First-principles data

Formula & Space group & Case & Functional & Remark & Result \\
\hline
RbMoO3(IO3) & Pna21, No. 33 & rubidium self-interstitial (Rb_i), chemical potentials set by the host's decomposition products & r²SCAN with HSE06 band edges & further charges may be stable & formation energy E_f of the defect with charge +1 for a Fermi level at the top of the valence band -0.21 eV \\
Ba5Bi2O10 & Cc, No. 9 & barium self-interstitial (Ba_i), chemical potentials set by the host's decomposition products & r²SCAN with HSE06 band edges & further charges may be stable & formation energy E_f of the defect with charge +2 for a Fermi level at the top of the valence band -0.98 eV; formation energy E_f of the defect with charge +1 for a Fermi level at the top of the valence band 1.07 eV; formation energy E_f of the defect with charge 0 for a Fermi level at the top of the valence band 2.82 eV \\
Pd5AuBi2 & Pmma & 197Au Mössbauer spectrum & r²SCAN & - & nuclear quadrupole splitting of Au 0.17 mm/s; main component V_zz of the EFG tensor at Au 1.60 ×10²¹ V/m²; Au quadrupolar asymmetry parameter η_Q 0.28 \\
ScAuZn3 & Imm2, No. 44 & - & r²SCAN & - & main component V_zz of the EFG tensor at Au 5.25 ×10²¹ V/m²; Au quadrupolar asymmetry parameter η_Q 0.87 \\
Cr2ZnC & P63/mmc & - & r²SCAN & - & Curie-Weiss temperature θ_CW -190 K \\
Zr3NiIr2ZnIn2 & Amm2, No. 38 & 193Ir Mössbauer resonance & r²SCAN & - & nuclear quadrupole splitting of Ir 5.43 mm/s; main component V_zz of the EFG tensor at Ir 35.0 ×10²¹ V/m²; Ir quadrupolar asymmetry parameter η_Q 0.22 \\
Ag2CdSnSe3S & Cm & S vacancy & DD-RSH-CAM & further charges may be stable & (2+/0) thermodynamic transition level above the valence band edge 0.33 eV; (2+/0) thermodynamic transition level below the conduction band edge 0.78 eV \\
V7Si & I4/mmm, No. 139 & - & r²SCAN & - & Si 3p PDOS at E_F (states/eV/Si atom) 0.22 \\
CaPtAuAl2 & P4/nmm, No. 129 & 197Au Mössbauer resonance & r²SCAN & - & nuclear quadrupole splitting of Au 0.59 mm/s; main component V_zz of the EFG tensor at Au 5.59 ×10²¹ V/m²; Au quadrupolar asymmetry parameter η_Q 0.00 \\
2H-AgGaO2 & P63/mmc, No. 194 & - & r²SCAN + SOC & The undoped crystal's own electrons and holes change the coefficient by 10 μV/K or more up to 10¹⁸ per cm³ at 900 K, and the second set's often at heavier doping and lower temperature too. Those values hang on the gap, and on giving electrons and holes the same relaxation time. r2SCAN usually makes a gap too narrow. HSE06 gives these bands a gap of 2.05 eV & thermopower S (undoped, T = 600 K) -553 μV/K \\
HfZr3O8 & I-42m & Cr on Hf's site & r²SCAN with HSE06 band edges & - & full width at half maximum of the emission band at 300 K for electron capture at charge 0 0.84 eV \\
Ba6Pt3Au & P21/m, No. 11 & - & r²SCAN & - & main component V_zz of the EFG tensor at Au -5.92 ×10²¹ V/m²; Au quadrupolar asymmetry parameter η_Q 0.18; magnitude of e²qQ/h at the Au site 78.2 MHz; maximum gold nuclear quadrupole resonance (NQR) frequency 39.3 MHz \\
ScZrRhAu & P4mm, No. 99 & - & r²SCAN & - & main component V_zz of the EFG tensor at Rh 0.39 ×10²¹ V/m² \\
MnGa2AsO8 & Cmmm, No. 65 & - & HSE & - & largest unsigned sphere-projected magnetic moment among manganese sites 2.71 μ_B; largest unsigned sphere-projected magnetic moment among oxygen sites 0.56 μ_B \\
BaCl2·H2O & Pnma & electrons & HSE06 + SOC & - & Seebeck coefficient S at T = 300 K and doping concentration 1e+18 cm⁻³ -381 μV/K; Seebeck coefficient S at T = 300 K and doping concentration 1e+19 cm⁻³ -193 μV/K; Seebeck coefficient S at T = 300 K and doping concentration 1e+20 cm⁻³ -62 μV/K; Seebeck coefficient S at T = 300 K and doping concentration 1e+21 cm⁻³ -20 μV/K \\
Cs3Al2Sb3 & P21/m, No. 11 & magnesium substituting for aluminum (Mg_Al) & r²SCAN+rVV10 with HSE06 band edges & further charges may be stable & Franck–Condon shift for electron capture at charge 0 0.26 eV; mean energy of the phonons coupled to electron capture by a center of charge 0 17 meV; S (Huang–Rhys, lower bound) for e⁻ capture at q = 0 15.1; classical electron capture barrier ΔE_b (initial charge 0) 0.54 eV; E_em (radiative e⁻ capture, initial charge 0) 0.75 eV; full width at half maximum of the emission band at 300 K for electron capture at charge 0 0.28 eV \\
RbAg2IrCl8 & P-1 & - & r²SCAN+rVV10 & - & Fermi-level density of states g(E_F) in the presence of SOC 0.32 per eV per atom \\
KCoIrSe3 & P21/m, No. 11 & - & r²SCAN & With all its spins parallel, the crystal lies 66 meV per spin above this order in r2SCAN, which is far more than in the model. So its spins don't follow the model, and none of these values can be relied on & Curie-Weiss temperature θ_CW -97 K \\
ordered Mg0.2Cd0.8Se & I-4, No. 82 & cadmium self-interstitial (Cd_i), Δμ at the growth limit of lowest defect ΔH_f & r²SCAN+rVV10 with HSE06 band edges & further charges may be stable & formation energy E_f of the defect with charge +2 for a Fermi level at the top of the valence band -1.50 eV; formation energy E_f of the defect with charge +1 for a Fermi level at the top of the valence band 0.35 eV; formation energy E_f of the defect with charge 0 for a Fermi level at the top of the valence band 2.27 eV \\
CaAu2In4 & Cmmm, No. 65 & 197Au Mössbauer resonance & r²SCAN & - & nuclear quadrupole splitting of Au -2.39 mm/s; main component V_zz of the EFG tensor at Au -22.3 ×10²¹ V/m²; Au quadrupolar asymmetry parameter η_Q 0.25 \\
ScHfFe2 & P4/mmm, No. 123 & - & r²SCAN & With all its spins parallel, the crystal lies 10 meV per spin above this order in r2SCAN, which is far less than in the model. So its spins don't follow the model, and none of these values can be relied on & Néel transition temperature 564 K; magnetic transition temperature (MFA) 840 K; bandwidth of spin-wave excitations 771 meV; maximum magnon velocity v_max 91 km/s; lowest spin-wave speed c_min 50 km/s \\
Al0.0625Ga0.9375N/In0.25Al0.625Ga0.125N on GaN(0001) & - & - & HSE06 + SOC & the electron barrier from the first layer into the second missed its lab check & conduction-band offset (In0.25Al0.625Ga0.125N minus Al0.0625Ga0.9375N) -0.138 eV \\
amorphous Zr32Cu31Ta19P18 & - & - & r²SCAN & a learned potential made the glass; the density missed its lab check & mean coordination by solid-angle shells 11.617; mean bond length by solid-angle shells 2.863 Å \\
Ba7Ru4O15Cl2 & R-3m & - & r²SCAN & - & Curie-Weiss temperature θ_CW 68 K \\